Calculations on trigonal Zn2CaSb2 (space group #164) with r2SCAN yield a bulk modulus of 50 GPa.

With Boltzmann equation in r²SCAN+rVV10, with S's mass set to 79, we obtain for orthorhombic SiS2 (temperature: 300, mass of: S, mass: 79.0) a share of the lattice thermal conductivity that is tunnelling between modes at 300 K by the Boltzmann equation in r2SCAN, with one element's mass changed of 1.00 %, a share of the heat-carrying phonons' scattering that is by four-phonon collisions at 300 K by the Boltzmann equation in r2SCAN, with one element's mass changed of 21.2 %, a free path beyond which half of the heat is carried at 300 K by the Boltzmann equation in r2SCAN, with one element's mass changed of 31.6 nm, a lattice thermal conductivity along a at 300 K by the Boltzmann equation in r2SCAN, with one element's mass changed of 0.72 W/(m K), a lattice thermal conductivity along b at 300 K by the Boltzmann equation in r2SCAN, with one element's mass changed of 0.80 W/(m K) and a lattice thermal conductivity along c at 300 K by the Boltzmann equation in r2SCAN, with one element's mass changed of 24.37 W/(m K).